First-principles data

Compound & Space group & System & Theory & Result \\
\hline
tetradymite-type Sb2Te2Se & R-3m & temperature: 600 & scattering in proportion to the density of states in r2SCAN with spin-orbit coupling & thermopower of the undoped material at 600 K with DOS-proportional scattering 3 uV/K \\
In3Hf2NCl2 & P-3m1 & - & r2SCAN+rVV10 & formation energy -1.1 eV atom⁻¹ \\
LaCoO3 & R-3c & - & DD-r2SCANH with spin-orbit coupling & DD-r2SCANH minimum direct gap minus fundamental gap 0.05 eV \\
monoclinic BaTiSiO$_{5}$ & #9 & - & r²SCAN & formation energy -3.2 eV atom⁻¹ \\
monoclinic platinum pyrophosphate & #14 & - & r²SCAN & magnetic moment 0.0 μ_B/atom \\
monoclinic antimony oxybromide & #11 & - & HSE06 & theoretical smallest direct gap 2.89 eV \\
cubic PdBeSi & #216 & - & PBEsol & formation energy -0.3 eV atom⁻¹ \\
monoclinic Li$_{3}$AgCr$_{2}$O$_{8}$ & #12 & - & HSE06 & theoretical band-gap energy 2.6 eV \\